First-principles data

r2SCAN+U+rVV10 predicts that TlFe<sub>2</sub>Br<sub>6</sub>Cl<sub>2</sub> (#147) has a volume of 34.1 Å³ per atom.
DFT (r2SCAN) predicts that Sr<sub>2</sub>EuMoO<sub>6</sub> (#14) has an elastic constant (C11) of 197 GPa, an elastic constant (C12) of 108 GPa, an elastic constant (C13) of 85.7 GPa, an elastic constant (C22) of 194 GPa, an elastic constant (C23) of 78.7 GPa and an elastic constant (C33) of 218 GPa.